DFT results

At the r²SCAN+rVV10 level, a supported Co3 cluster on SiO2(101) in the α-cristobalite phase, terminated with 4.9 Si-H groups/nm² (unreacted with the surface) (remark: this method missed its lab check; rests on an intact structure that is metastable against reacting with the surface; the flat form may be barely stable, or a saddle; the heaped form may be barely stable, or a saddle) shows an E(heaped or upright) − E(flat-lying) of 0.82 eV. At the GGA-PBEsol level, Sn_6/β-Si3N4(10-10) with surface NH2 and NH densities of 4.5 and 4.5 nm⁻², respectively (unreacted with the surface) (remark: the same calculation in r2SCAN+rVV10 missed its lab check; the flat form isn't level) shows an E(heaped or upright) − E(flat-lying) of -1.48 eV. At the rev-vdW-DF2 level, Nb_4 on OH-covered monoclinic HfO2(-111) (terminal OH: 2.3 nm⁻², bridging OH: 2.3 nm⁻²) (unreacted with the surface) (remark: the same calculation in r2SCAN+rVV10 missed its lab check; rests on an intact structure that is metastable against reacting with the surface) shows an E(heaped or upright) − E(flat-lying) of 0.54 eV. At the r²SCAN+rVV10 level, a 6-atom Al cluster on TiN(111) capped by 1 ML F occupying the N sites of the following layer (unreacted with the surface) (remark: this method missed its lab check; rests on an intact structure that is metastable against reacting with the surface; an idealized termination) shows an E(heaped or upright) − E(flat-lying) of -0.75 eV.